Calculated properties

With r2SCAN, we obtain for hexagonal MoON [No. 187] a net transport spin polarization along the majority-spin direction of 0.00 %, an ωp,min over all directions of 6.40 eV, a ħω_p (largest principal component) of 6.75 eV, a resistivity × mean free path (ρλ) of 9.2 10⁻¹⁶ Ω m², a best-axis ρλ product of 7.1 10⁻¹⁶ Ω m² and a resistivity–mean free path product along the least favorable axis of 10.9 10⁻¹⁶ Ω m².

With Boltzmann transport at a constant relaxation time (r2SCAN's bands fitted to HSE06's, with spin-orbit coupling), we obtain for rhombohedral silver bismuth telluride (AgBiTe2) [No. 160] (temperature: 300, bands: hse06, doping: 20) a S (n-type, 10²⁰ cm⁻³, 300 K, constant τ) of -37 μV/K, a conductivity effective mass at an electron concentration of 10²⁰ cm⁻³ and 300 K of 0.25 mₑ, an n-type Fermi surface complexity factor Nv*K* at 10²⁰ cm⁻³ and 300 K of 1.1, a maximum n-type power factor at 300 K (τ = 10 fs) of 2.3 μW/(cm K²), a peak thermoelectric power factor (PF) for electrons along the most favorable axis at 300 K with a constant relaxation time of 10 fs of 3.6 μW/(cm K²) and a best-to-worst-axis S²σ ratio at 300 K, at the electron concentration that maximises the best-axis S²σ of 2.4.

Calculations on monoclinic NbSe2I2 [No. 12] (temperature: 600, bands: hse06, carriers: electrons, doping: 19) with strained cells' levels (r2SCAN, without spin-orbit coupling) yield a deformation potential constant E1 for electrons of 0.6 eV.

Calculations on CdTiO3 [Pnma] with r2SCAN with the gap of HSE06, with independent particles yield a thin-film extinction coefficient (k) at λ = 248 nm of 1.18 and a thin-film refractive index (n) at λ = 248 nm of 3.20.